DFT results

r2SCAN on r2SCAN+rVV10 geometries predicts that a surface Ir atom (bonded to 9 Ir, and to Mo of the adsorbate; 0.1 Å above the adsorbate-free surface's top heavy atom) beside the adsorbed product of the step MoCl5 → MoCl4* + Cl* on clean (111) surface of iridium (coverage 0.98 × 10¹⁴ cm⁻²) (remark: the product may have lower forms) has a Bader charge of Ir (ground state) of -0.24 e and a Bader charge of Ir (with the core hole, counting its charge) of -0.39 e.